DFT results

r²SCAN+rVV10 run on MoTcBr7 in P1 finished: calculated least direct gap = 0.74 eV
DFT (PBEsol) run on Ni5Pd2Cu in P4/mmm (remark: the magnetic order is undecided) finished: largest atomic moment = 0.72 μB, magnetisation = 0.44 T, size of the spin polarisation at Fermi level = 75 %, lead of parallel spins over the best other order = 1 meV per magnetic atom
r²SCAN+U run on Cr(BF4)F2 in P-42m finished: formation energy = -2.84 eV per atom
r²SCAN+rVV10 run on MoP4 (molybdenum tetraphosphide) in C2/c, spin polarization neglected finished: formation energy = -0.41 eV per atom
r²SCAN+U run on Li4Mn3Sn2O9 in P6_3cm finished: magnetic moment = 0.00 μB per atom
r²SCAN+rVV10 run on SrRhAs in P213, no spin finished: bulk modulus = 86 GPa
r2SCAN meta-GGA run on FePdPt in I4mm finished: volume = 14.3 Å³ per atom
r2SCAN meta-GGA run on ScSi (scandium monosilicide) in Pmma finished: density = 3.20 g/cm³, energy above competing phases = 130 meV/atom, cohesive energy = 5.08 eV/atom, states at Fermi level = 0.55 per eV per atom; vs experiment: ScSi (Cmcm): density = 3.363 g/cm³ (X-ray)